Calculated properties

Crystal & Space group & System & Theory & Remark & Result \\
\hline
orthorhombic Ca$_2$Cl$_3$Cs$_2$FH$_2$ & Cmcm, #63 & - & HSE06 & - & calculated band gap E$_g$ 4.7 eV \\
monoclinic NbW$_2$Mo$_8$ intermetallic & C2/m, #12 & (010) in-plane biaxial strain of -0.8% & SevenNet-0 (machine-learned potential) & - & energy relative to the unstrained structure 1.389 meV atom⁻¹; average in-plane stress (tensile positive) -1.722 GPa \\
orthorhombic TaAl$_2$O$_4$ (tantalum aluminum oxide) & Imma, #74 & - & r²SCAN & - & volume per atom 10 Å3/atom \\
Al2TaC2 & Immm & - & r²SCAN & - & first-shell Ta bond distance (max.) 2.183 Å \\
MnTiF6 & P-1 & - & PBEsol & doubtful & m$_e$* 2.97 m₀ \\
orthorhombic CN & Pnnm, #58 & - & HSE12s & - & calculated band gap E$_g$ 5.7 eV \\
orthorhombic Br$_2$I$_2$Ti & Cmmm, #65 & - & r²SCAN+D3(BJ) & - & calculated minimum vertical band gap 0.461 eV \\
orthorhombic CdHg$_4$SSe$_3$Te & C222$_1$, #20 & (010) in-plane biaxial strain of -1% & Stillinger-Weber (force field) & - & energy relative to the unstrained structure 1.103 meV atom⁻¹; average in-plane stress (tensile positive) -0.627 GPa \\